Calculated properties

We ran B3LYP-D4/C-PCM on intermediate 2 for H3PO4-aided hydrolysis of the Si–N bond of Si(NH2)3–NHSi(CH3)3, a cluster model of SiCN, in water (3 further explicit waters, etchant at 1 mol/L, associative path; at this point: adduct) and found that its Si–N_LG distance (LG: leaving group) is 1.976 Å and its angle between the newly formed bond and the leaving-group bond is 88 °.
We ran B3LYP-D4/C-PCM on INT2 on the aqueous-phase pathway for Si–N bond breaking by NH3 in the Si(NHSiH3)3-NH2 cluster model of silicon nitride (3 further explicit waters, etchant at 1 mol/L, associative path; at this point: adduct) and found that its Si–N_LG distance (LG: leaving group) is 2.118 Å, its d(Si–O) of the new bond is 1.683 Å and its angle between the newly formed bond and the leaving-group bond is 87 °.
When the first intermediate in the aqueous cleavage of the Si-N bond of SiH(OH)2-NHSiH3 (a cluster model of silicon nitride) by F⁻ with NH4⁺ (3 further explicit waters, etchant at 1 mol/L, its parts already together, associative path; at this point: adduct) is calculated with B3LYP-D4/C-PCM, the Si–N_LG distance (LG: leaving group) is 1.739 Å, the d(Si–F) of the new bond is 1.783 Å and the angle between the newly formed bond and the leaving-group bond is 90 °.
When the fourth transition state in the aqueous cleavage of the Si-N bond of Si(NH2)2F-N(SiH3)2 (a cluster model of silicon nitride) by HO2⁻ (keeping its O-O bond) (3 further explicit waters, etchant at 1 mol/L, associative path; at this point: H transfer) is calculated with B3LYP-D4/C-PCM, the Si–N_LG distance (LG: leaving group) is 1.835 Å and the absolute value of the imaginary frequency is 869 cm^-1.
When the first intermediate in the aqueous cleavage of the Si-N bond of Si(NH2)2(OH)-N(SiH3)2 (a cluster model of silicon nitride) by HO2⁻ (keeping its O-O bond) (3 further explicit waters, etchant at 1 mol/L, associative path; at this point: adduct) is calculated with B3LYP-D4/C-PCM, the Si–N_LG distance (LG: leaving group) is 1.766 Å.
When Int-1 in the hydrolytic cleavage of the Si-N bond of the silicon nitride model Si(NH2)3-NH2 by water in solution (4 further explicit waters, in pure water, associative path; at this point: adduct) is calculated with B3LYP-D4/C-PCM, the Si–N_LG distance (LG: leaving group) is 1.755 Å, the d(Si–O) of the new bond is 1.748 Å and the angle between the newly formed bond and the leaving-group bond is 91 °.
When the product complex of the gas-phase ligand exchange W((CH3)3CN)2(N(CH3)2)2 + Si2H6 → WH((CH3)3CN)2(N(CH3)2) + CH3N(CH3)SiH2SiH3 (multiplicity = 1) is calculated with ωB97X-D3(BJ), the Si-N internuclear distance for the bond formed in going from reactants to products is 1.77 Å and the silicon-nitrogen bond order from Mayer analysis for the bond that the reaction forms is 0.93.